Computed values

r²SCAN predicts that LaIrAl₃(100) in I4mm, No. 107 (film thickness 4.3 Å) has a work function φ of 3.03 eV.
optB88-vdW gives Ti3Co4Cu in R-3m an electronic density of states near the Fermi level (within about 0.4 eV) of 0.805 states/eV per atom.
r²SCAN gives KMo₃Te₃ in P6₃/m, No. 176 (remark: doubtful: two programs disagree under PBEsol) an atomic volume of 27.4 Å^3/atom.
r²SCAN predicts that a neutral Ge vacancy in V7Ge in I4/mmm (32-atom cell, Ge-rich) has an E_f of 4.16 eV.
HSE03 gives Hf₅Zn in P4/mmm, No. 123 an electronic density of states near the Fermi level (within about 0.4 eV) of 0.879 states/eV per atom.
GGA-PBEsol gives Zr₃MnAl₃Si₂(101̄0) in P6̄2m, No. 189 (film thickness 22.7 Å) a surface energy σ of 1.81 J m-2.
r²SCAN predicts that Ta₈V in I4/mmm, No. 139 has an atomic volume of 17.6 Å^3/atom.
HSE gives iron incorporated on the cobalt sublattice (4-fold site) in Co₅B₂P in Fmmm, No. 69 (1-in-20 replacement) an electronic density of states near the Fermi level (within about 0.4 eV) of 0.155 states/eV per atom, a spin polarization near the Fermi level of 18.62 % and a maximum site-projected spin moment of 3.176 μB.